formula & space group & system & theory & result \\
\hline
cubic Ca$_3$Sn & Pm$\bar{3}$m & - & r2SCAN+SOC & density of states N(E) averaged over approximately E$_F$ ± 0.2 eV 0.326 states/eV per atom \\
tetragonal BaLa$_2$Ag & P4mm & - & LDA (VWN) & density of states N(E) averaged over approximately E$_F$ ± 0.2 eV 1.343 states/eV per atom; mean Fermi velocity ⟨v$_F$⟩ 2.569 10⁵ m/s \\
TiTa2Pt & Ama2 & - & HSE06 & density of states N(E) averaged over approximately E$_F$ ± 0.2 eV 0.358 states/eV per atom \\
tetragonal Ca$_4$GaSn & P4/mmm & - & v2-sregTM & density of states N(E) averaged over approximately E$_F$ ± 0.2 eV 1.024 states/eV per atom \\
trigonal YCu$_3$P$_2$ & P$\bar{3}$m1 & - & r2SCAN & density of states N(E) averaged over approximately E$_F$ ± 0.2 eV 0.064 states/eV per atom \\
orthorhombic AuCu$_3$ & Pmm2 & - & PBEsol & density of states N(E) averaged over approximately E$_F$ ± 0.2 eV 0.310 states/eV per atom; mean Fermi velocity ⟨v$_F$⟩ 8.466 10⁵ m/s; intraband plasma frequency ω$_p$ (isotropic average) 7.699 eV; bulk resistivity × MFP, directional mean 8.383 10⁻¹⁶ Ω m² \\
trigonal CuNiIn$_3$ & P3m1 & in the PdNiIn$_3$ lattice & PBEsol & density of states N(E) averaged over approximately E$_F$ ± 0.2 eV 0.275 states/eV per atom; intraband plasma frequency ω$_p$ (isotropic average) 5.562 eV; bare in-plane plasma frequency ω$_p$,ab 5.942 eV; c-axis unscreened plasma energy 4.710 eV; bulk resistivity × MFP, directional mean 15.75 10⁻¹⁶ Ω m²; ρ$_{0λ}$ within the basal plane 14.17 10⁻¹⁶ Ω m² \\
TiGaAl2 & I4/mmm & on the lattice of ZrGaAl2 & PBEsol & density of states N(E) averaged over approximately E$_F$ ± 0.2 eV 0.418 states/eV per atom; mean Fermi velocity ⟨v$_F$⟩ 5.071 10⁵ m/s; intraband plasma frequency ω$_p$ (isotropic average) 4.231 eV; bare in-plane plasma frequency ω$_p$,ab 4.420 eV; c-axis unscreened plasma energy 3.823 eV; bulk resistivity × MFP, directional mean 15.32 10⁻¹⁶ Ω m² \\
cubic Cu$_4$InSn & F$\bar{4}$3m & - & HSE06 & density of states N(E) averaged over approximately E$_F$ ± 0.2 eV 0.196 states/eV per atom \\
hexagonal Ta$_4$ZnAlN$_2$ & P$\bar{6}$m2 & in the V$_4$ZnAlN$_2$ lattice & HSE06 & density of states N(E) averaged over approximately E$_F$ ± 0.2 eV 0.258 states/eV per atom \\
orthorhombic Ca$_2$Au$_4$ZnGaIn$_2$ & C222 & - & PBEsol+SOC & density of states N(E) averaged over approximately E$_F$ ± 0.2 eV 0.468 states/eV per atom \\
cubic Nb$_2$CrMn & Fm$\bar{3}$m & uniaxial strain ε = +1% along [001] & LDA & density of states N(E) averaged over approximately E$_F$ ± 0.2 eV 0.794 states/eV per atom; mean Fermi velocity ⟨v$_F$⟩ 4.038 10⁵ m/s; strain energy 1.517 meV per atom; uniaxial stress (tension positive) 3.659 GPa \\